methylated amorphous SiO$_2$ as a model for SiOCH, with 2.8 Si–CH$_3$ nm⁻² and 1.4 OH nm⁻², reaction O-H* + MoOF4 → O-MoOF3* + HF, 1.45 nm² cell, gas at 10 Pa by transition-state theory on ωB97M-V//r2SCAN+rVV10 (remark: not checked against measurements; one patch of a glass that a learned potential made; the slab may have a lower form) => Arrhenius activation energy for product desorption into the gas phase at 250 °C 0.43 eV, log10 of the desorption rate constant of the gaseous product in s⁻¹ at 250 °C 12.0